Computed values

compound & symmetry & case & method & result \\
\hline
monoclinic C1 Hg1 N2 & P2₁/c, No. 14 & +2.4% uniaxial strain along [001] & SG4 & theoretical lowest direct band-gap energy E_dir 2.258 eV \\
InTaO4 & Cmmm & +1.5% biaxial strain in the (001) plane & HSE06 & theoretical lowest direct band-gap energy E_dir 4.027 eV; ΔE vs. the undeformed cell 5.317 meV atom⁻¹; mean biaxial stress (tension positive) 4.902 GPa \\
cubic Cs2 F6 Ga1 Rb1 & Fm3̄m, No. 225 & - & evGW0@r2SCAN & theoretical lowest direct band-gap energy E_dir 10.59 eV \\
rhombohedral Ca2 Cl6 In1 K1 & R3, No. 146 & - & TPSSh & theoretical lowest direct band-gap energy E_dir 4.605 eV \\
orthorhombic Cd3 Mg1 Se2 Te2 & Cmm2, No. 35 & - & TPSSh & theoretical lowest direct band-gap energy E_dir 1.639 eV \\
monoclinic Cd1 Cu1 Ga1 S3 & Cm, No. 8 & on the lattice of CuCdAlS3 & SCAN & theoretical lowest direct band-gap energy E_dir 0.542 eV \\
Sr2AlVO6 & Fm-3m & - & LDA & theoretical lowest direct band-gap energy E_dir 1.312 eV \\
Sr2ZnO2I2 & C2/m & - & DD-PBE0 & theoretical lowest direct band-gap energy E_dir 5.058 eV \\
trigonal Br1 Co1 O6 Sr1 & P312, No. 149 & +0.5% uniaxial strain along [0001] & HSE06 & theoretical lowest direct band-gap energy E_dir 3.124 eV \\
rhombohedral H1 P1 Sr1 & R3m, No. 160 & - & PBEsol & theoretical lowest direct band-gap energy E_dir 1.534 eV \\
trigonal Cu1 La1 S2 & P3m1, No. 156 & - & optB86b-vdW & theoretical lowest direct band-gap energy E_dir 1.814 eV \\
rhombohedral Al1 Cl3 & R3̄, No. 148 & at 3 GPa & rVV10 & theoretical lowest direct band-gap energy E_dir 5.221 eV \\
tetragonal In3 P2 Sb1 & I4̄m2, No. 119 & at 1 GPa & HSE06 & theoretical lowest direct band-gap energy E_dir 0.710 eV \\
Cd5SSe3Te & R3m & +2.4% uniaxial strain along [11-20], other dimensions held & HSE06 & theoretical lowest direct band-gap energy E_dir 0.738 eV; ΔE vs. the undeformed cell 3.892 meV atom⁻¹; axial stress under uniaxial loading (tensile positive) 1.739 GPa \\
triclinic Al1 F6 Rb1 Sn1 & P1, No. 1 & on the lattice of CsSnAlF6 & AM05 & theoretical lowest direct band-gap energy E_dir 4.864 eV \\
Cs2P2SO5 & Imm2 & - & HSE06 & theoretical lowest direct band-gap energy E_dir 5.554 eV \\